First-principles data

Crystal	Symmetry	Case	Functional	Remark	Softest optical mode frequency at q = 0 (negative if unstable) [1/cm]
YTiInGa	F-43m	-	DFT-PBEsol	not the ground state	132.7
rhombohedral Mg₂Pd₃Si	R3̄m, no. 166	-	DFT-PBEsol	-	-33.71
cubic TiFeCoSi	F4̄3m, no. 216	-	DFT-PBEsol	-	245.2
trigonal Ge₂As₂Te₅	P3̄m1, no. 164	under uniaxial strain of -0.75% in the [112̄0] direction	rVV10	-	-76.97